DFT results

* Ag2Hg2P2Se5S3 (P1, No. 1): B3PW91 (remark: doubtful: it includes the strain energy of another functional's geometry) alloy formation enthalpy from the Pc parent compounds AgHgPS4 and AgHgPSe4 2.588 meV per atom
* Sn2TiSe4Te2 (C2/m, No. 12): LDA (VWN) near-Fermi-level density of states (DOS, window half-width ≈ 0.2 eV) 0.383 states/eV per atom
* Ga2AlN3 (I-4m2), -2.25% biaxial strain in the (110) plane, other dimensions held: SevenNet-0 (machine-learned potential) total energy per atom referenced to zero strain 15.30 meV per atom, half-trace of the in-plane stress tensor (compression negative) -10.03 GPa
* ruthenium tetroxide (C2/c, No. 15), P = 3 GPa: BEEF-vdW lowest optical-branch frequency at the BZ center (negative for an imaginary mode) 56.69 cm-1
* MgZn2C3N6 (C2/m): DFT (r2SCAN) hole eff. mass (directional harmonic avg.) 0.864 m_0, alloy formation enthalpy from the R-3m parent compounds MgCN2 and ZnCN2 0.612 meV per atom
* CaIrPtO6 (P312, No. 149): PBEsol+SOC magnetic moment 0.2 μB per atom
* Ba4GeP (P4/mmm, No. 123), applied [110]–[001] shear of +1.8%: DFT (r2SCAN) (remark: without LO-TO splitting) highest-frequency Γ mode without LO–TO splitting 187 cm-1
* Ti8Mo2NiPt (I4/mmm, No. 139): EAM (force field) (remark: doubtful: the cell is unstable against strain in DFT) Hill shear modulus 46.61 GPa, modulus of elasticity (Hill average) 125.8 GPa, VRH Poisson's ratio 0.349, longitudinal acoustic velocity (polycrystalline average) 5.373 km/s, v_t (polycrystal) 2.587 km/s, Θ_D (elastic) 340.4 K
* SrPb2Bi (P4/mmm, No. 123), ε_biax = +1.6% in the (110) plane: vdW-DF-C09 calculated electronic band gap 0.0 eV
* ZnPbO3 (R32, No. 155): DFT (r2SCAN) mean atomic volume 12 Å³ per atom
* Hg5S3Se2 (R3m): DFT (r2SCAN) lowest optical-branch frequency at the BZ center (negative for an imaginary mode) 16.89 cm-1
* InGa3P2Sb2 (P3m1, No. 156), ε_biax = +1.5% in the (0001) plane: DFT-PBEsol (remark: without LO-TO splitting) highest-frequency Γ mode without LO–TO splitting 337 cm-1